DFT results

- rhombohedral MgIn3 (space group R-3m): DFT (PBE) magnetic moment per atom 0.00 μ_B/atom